{"compound": "InGaBi", "space_group": "P21/m", "method": "r2SCAN+rVV10", "plasma frequency ωp [eV]": 6.88, "square root of the mean-square Fermi velocity [×10⁵ m/s]": 10.6, "product of electrical resistivity ρ and carrier mean free path λ [×10⁻¹⁶ Ω m²]": 11.7, "ωp,min [eV]": 6.46, "largest principal plasma frequency [eV]": 7.42, "ρλ product along the best axis [×10⁻¹⁶ Ω m²]": 10.8}
{"compound": "Sr2Au2Sn", "space_group": "Immm", "method": "DFT (r2SCAN)", "occupation n_5d per Au atom": 9.8, "band center ε_5d − EF of occupied Au states [eV]": -4.72, "occupation n_5s per Sn atom": 1.7, "band center ε_5s − EF of occupied Sn states [eV]": -7.13, "occupation n_5p per Sn atom": 3.7, "band center ε_5p − EF of occupied Sn states [eV]": -2.05}